Simulation summary

Al substituting for Ga in Mg2Pt3Ga2 [R-3m] (1 in 14) was studied in HSE06, where its energy of substitution equals -0.67 eV. The point defect Ge_C in tetragonal BeCN2 [I-4m2] (on 1 of 9 sublattice sites) was studied in PBEsol, where its energy of substitution equals 3.72 eV. Within PBEsol, the point defect Si_Sb in hexagonal InPd2Sb [P-6m2] (on 1 of 8 sublattice sites) is found to have an energy of substitution of 0.28 eV. Within SOGGA, P substituting for O (site 3 of 4) in Ba2WO5 [Pnma] (1 in 20) (remark: doubtful: it includes the strain energy of another functional's geometry) is found to have an energy of substitution of 6.40 eV. Within SevenNet-0 (machine-learned potential), the point defect Li_Mo in A15 Mo3Ge [Pm-3n] (on 1 of 24 sublattice sites) is found to have an energy of substitution of -0.13 eV. P substituting for S (next to 1 Mo and 2 Re) in NbMo2ReS8 [Pmm2] (1 in 16) was studied in HSE06+D3(BJ), where its energy of substitution equals 0.21 eV. The point defect Ge_Sn in rhombohedral SnSr4O6 [R-3c] (on 1 of 4 sublattice sites) was studied in r2SCAN+rVV10, where its energy of substitution equals 0.02 eV. Within HSE06, the point defect Al_Ga (site 2 of 3) in orthorhombic Ga4AuPd3Ca2 [C222] (on 1 of 12 sublattice sites) (remark: doubtful: it includes the strain energy of another functional's geometry) is found to have an energy of substitution of -0.36 eV. The point defect Si_Al (site 2 of 3) in trigonal ordered In0.5Al1.5NP [P3m1] (on 1 of 12 sublattice sites) was studied in LAK (remark: doubtful: it includes the strain energy of another functional's geometry), where its energy of substitution equals 2.76 eV. Within r2SCAN+D3(BJ)-ATM, As substituting for Si in Ca2Pt6Si3 [P31m] (1 in 9) is found to have an energy of substitution of 0.64 eV. The point defect Sb_Se in chalcopyrite silver aluminum selenide (on 1 of 16 sublattice sites) was studied in BLYP (remark: doubtful: it includes the strain energy of another functional's geometry), where its energy of substitution equals 2.01 eV. Within optB86b-vdW, Mg substituting for Au in Ag3AuSe2 [I4132] (1 in 4) (remark: doubtful: it includes the strain energy of another functional's geometry) is found to have an energy of substitution of -0.78 eV.